Formula  Symmetry  System  Method  Remark  Result
Bi2SnBa  -  (001)-oriented slab, slab thickness of about 9 Å, surface indexed in the ordered cell  rMS-RPBEl  -  DOS within ~0.2 eV of EF 0.548 states/eV per atom
Ag2BaBSe4  No. 121  (100) slab, 17.0 Å slab  HSE06  -  DOS within ~0.2 eV of EF 0.297 states/eV per atom
Ga4Au2Sr3  No. 12  (001) slab, 16.9 Å slab  r²SCAN  -  DOS within ~0.2 eV of EF 0.453 states/eV per atom
Sn3Rh2RuMg3  No. 189  (10-10) slab, 19.5 Å slab  HISS  -  DOS within ~0.2 eV of EF 0.364 states/eV per atom
MnP-type ZrTe  Pnma  -  HSE06  -  DOS within ~0.2 eV of EF 0.320 states/eV per atom
AgPdSc  No. 63  (010) slab, 13.7 Å slab  PBEsol  -  DOS within ~0.2 eV of EF 0.679 states/eV per atom
Ti2HfSi2  No. 127  (101) slab, 7.5 Å slab  PBEsol  -  DOS within ~0.2 eV of EF 0.933 states/eV per atom
Ni5Pt6Co  No. 65  (010) slab, 5.7 Å slab  PBEsol  -  DOS within ~0.2 eV of EF 1.608 states/eV per atom; spin polarisation in the vicinity of the Fermi level -38.57 %; largest atomic spin magnetic moment 2.041 μ_B
MoVTaC2  No. 160  (11-20) slab, 7.6 Å slab  r²SCAN  -  DOS within ~0.2 eV of EF 0.667 states/eV per atom
NbTi  No. 123  (110) slab, 7.2 Å slab  HSE06  -  DOS within ~0.2 eV of EF 1.198 states/eV per atom
Rh2Zr  -  (100)-oriented slab, thickness of about 11 Å, with substitution of the outermost Rh by Ru  PBEsol  -  DOS within ~0.2 eV of EF 0.893 states/eV per atom
iridium monoboride (IrB)  -  (100)-oriented slab, thickness of about 8 Å, with substitution of the outermost Ir by Co  HSE03  -  DOS within ~0.2 eV of EF 0.343 states/eV per atom; spin polarisation in the vicinity of the Fermi level -9.33 %; largest atomic spin magnetic moment 1.538 μ_B
Cu7Ag  No. 123  -  LDA  -  DOS within ~0.2 eV of EF 0.279 states/eV per atom
InNi2Mg  -  (10-10)-oriented slab, slab thickness of about 11 Å, indexed in the ordered cell, In atoms nearest the surface replaced with Tl  BEEF-vdW  -  DOS within ~0.2 eV of EF 0.659 states/eV per atom
NiRh3B2  No. 12  (100) slab, 10.9 Å slab  N12  -  DOS within ~0.2 eV of EF 0.918 states/eV per atom
ZrV2B2  I4/mmm  (100) surface, 5.1 Å film  mBEEF  doubtful  DOS within ~0.2 eV of EF 0.692 states/eV per atom; spin polarisation in the vicinity of the Fermi level -5.15 %; largest atomic spin magnetic moment 1.483 μ_B